- hydroxylated α-cristobalite SiO2(101) (single silanols, 4.9 OH/nm²), band of the O-H stretch of hydrogen-bonded OH bonded to Si (one mode per cell) at the reacting site after the step O-H* + MoCl5 → O-MoCl4* + HCl, 1.6 nm² cell: rev-vdW-DF2 (remark: the product may have lower forms) avg. bond length (stretching bonds) 0.981 Å
- NH2/NH-terminated amorphous Si3N4 (4.3 NH2/nm², 4.3 NH/nm²), band of the antisymmetric N-H stretch of NH2 bonded to Si (the higher in wavenumber of 2 such; one mode per cell) at the reacting site before the step N-H* + Hf(NMe2)4 → N-Hf(NMe2)3* + HNMe2, 1.2 nm² cell: r2SCAN+rVV10 (remark: one small patch, and a learned potential made the glass) avg. bond length (stretching bonds) 1.011 Å, longitudinal interatomic force constant (Cartesian IFC) of the bond 41.9 eV/Å²
- amorphous InGaZnO4 with a surface OH density of 6.9 nm⁻², band of the Ga-O stretch of OH bonded to Ga (the lower in wavenumber of 2 such; one mode per cell) at the reacting site after the step O-ZrCl3* + H2O → O-ZrCl2(OH)* + HCl (earlier: ZrCl4 binds at O-H and loses Cl as HCl), 1.2 nm² cell: PBEsol (remark: one small patch, and a learned potential made the glass; other bonds also changed, which the equation doesn't show; the product may have lower forms) avg. bond length (stretching bonds) 1.816 Å